Simulation summary

Within r2SCAN+rVV10, from the optical spectrum, hexagonal InNbS2 (P-6m2) is found to have a plasma frequency of the Drude term of 2.90 eV.
Within r2SCAN, from the optical spectrum, tetragonal CaBeGe (P4/nmm) is found to have a plasma frequency of the Drude term of 1.98 eV.
SrSi2 (P6/mmm) (wavelength: 800, thickness: 10) was studied in PBE, from the optical spectrum, where its plasma frequency of the Drude term equals 5.69 eV.
tetragonal Pd5Hg4Sb (P4/mmm) (wavelength: 633, thickness: 10) was studied in PBEsol, from the optical spectrum, where its plasma frequency of the Drude term equals 5.58 eV.
Within r2SCAN, from the optical spectrum, tetragonal Mg6PdCu2 (I4/mmm) is found to have a plasma frequency of the Drude term of 7.27 eV.
hexagonal BaPtZn4 (P-6m2) was studied in r2SCAN+rVV10, from the optical spectrum, where its plasma frequency of the Drude term equals 4.66 eV.
Within r2SCAN, from the optical spectrum, cubic AgAuZn2 (Fm-3m) is found to have a plasma frequency of the Drude term of 9.30 eV.
Within r2SCAN, from the optical spectrum, tetragonal BaPtSn3 (I4mm) is found to have a plasma frequency of the Drude term of 4.24 eV.
tetragonal Sc2Nb3 (I4/mmm) (wavelength: 633, thickness: 10) was studied in PBE, from the optical spectrum, where its plasma frequency of the Drude term equals 4.80 eV.
A15 Nb3Pt (Pm-3n) was studied in r2SCAN, from the optical spectrum, where its plasma frequency of the Drude term equals 2.81 eV.
Sc2RuOs (Fm-3m) was studied in r2SCAN, from the optical spectrum, where its plasma frequency of the Drude term equals 7.58 eV.
LuCoC (P42/mmc) was studied in r2SCAN, from the optical spectrum, where its plasma frequency of the Drude term equals 2.62 eV.